Simulation summary

Calculations on F3 Li2 Na1 O3 W1 (space group R3) with HSE (remark: doubtful: it includes the strain energy of another functional's geometry) yield a Na3WO3F3–Li3WO3F3 mixing energy (R3 endmembers as reference) of -1.376 meV per atom.